Calculated properties

Calculations on ZnCNi3 (Pm-3m) (+3% biaxial strain in the (001) plane) with MACE-MPA-0 (machine-learned potential) yield an energy relative to the unstrained cell of 19.39 meV/atom and a mean in-plane stress, positive in tension of 9.198 GPa.